Simulation summary

With transition-state theory on r²SCAN+rVV10, we obtain for MoCl5 adsorbed on a full inhibitor layer of (dimethylamino)trimethylsilane (bound by SiMe3(NMe2) → SiC3H9* + C2H6N*; 0.7 per nm²) on dried a-SiO2 with strained, exposed Si sites and 1.4 free OH/nm² (lateral cell area: 1.45 nm²) (remark: not checked against measurements; one patch of a glass that a learned potential made; the slab has a lower form; with estimated vibrations) an Arrhenius desorption activation energy of the intact molecule at 400 °C of 0.74 eV, a base-10 logarithm of the Arrhenius A factor for non-dissociative desorption in s⁻¹ at 400 °C of 16.5, a log10 of the molecular desorption rate constant in s⁻¹ at 250 °C of 9.4, a log10 of the molecular desorption rate constant in s⁻¹ at 400 °C of 11.0 and a log10 of the molecular desorption rate constant in s⁻¹ at 550 °C of 12.0.